Within MACE-MPA-0 (machine-learned potential), ordered PdNiSi0.5Ge1.5 in Pm, no. 6 is found to have a volume per atom of 15 A^3/atom.

Within PET-MAD-S 1.6+D3(BJ) (machine-learned potential), Cd3 Hg1 Se6 Zn2 in P3m1, no. 156 (-0.75% biaxial strain in the (0001) plane) is found to have a volume per atom of 26 A^3/atom.

Ca2 Nb1 O6 W1 in P4/m, no. 83 (at 8 GPa) was studied in DFT-r2SCAN, where its volume per atom equals 12 A^3/atom.

ordered Nb0.25Ta0.75Si in Pmmm, no. 47 (at 20 GPa) was studied in DFT-r2SCAN, where its volume per atom equals 14 A^3/atom.

Within optB88-vdW, Ag1 Cl6 Cu1 Tc1 in R3, no. 146 is found to have a volume per atom of 22 A^3/atom.

Within MACE-MPA-0+D3(BJ) (machine-learned potential), Hf1 Pt1 S4 in P2/m, no. 10 (-3% uniaxial strain along [001]) is found to have a volume per atom of 20 A^3/atom.

Au4VO4 in I-42m (+3% uniaxial strain along [001]) was studied in MACE-MPA-0 (machine-learned potential), where its volume per atom equals 16 A^3/atom.

Within DFT-PBEsol, Ge1 O6 Si2 in C2, no. 5 (-1.6% biaxial strain in the (001) plane) is found to have a volume per atom of 13 A^3/atom.